O₄Te₃Y₄ in Amm2, orthorhombic; r²SCAN; average Y Bader charge 2.13 e; average O Bader charge -1.45 e; average Te Bader charge -0.90 e
BiHgPSr₂ in P2₁/m, monoclinic; r2SCAN+rVV10; average Sr Bader charge 1.44 e; average Hg Bader charge -0.40 e; average Bi Bader charge -0.98 e; average P Bader charge -1.50 e
AlBaCu in P2₁3, cubic; r²SCAN; average Ba Bader charge 1.15 e; average Cu Bader charge -1.75 e; average Al Bader charge 0.60 e
Rb2KCrF6 in Fm-3m; r2SCAN+U; average Rb Bader charge 0.92 e; average K Bader charge 0.88 e; average Cr Bader charge 2.04 e; average F Bader charge -0.79 e